Simulation summary

When AlCu (Cmmm) is calculated with vdW-DF-C09, the electronic density of states near the Fermi level (within about 0.2 eV) is 0.272 states/eV per atom and the ⟨v_F⟩ is 8.401 10⁵ m/s.

We ran DFT-PBEsol on WCu (P4/nmm) (+0.8% biaxial strain in the (100) plane) and found that its electronic density of states near the Fermi level (within about 0.2 eV) is 0.554 states/eV per atom, its ⟨v_F⟩ is 3.863 10⁵ m/s, its strain energy is 1.550 meV atom⁻¹ and its average in-plane normal stress (+ tensile, − compressive) is 2.247 GPa.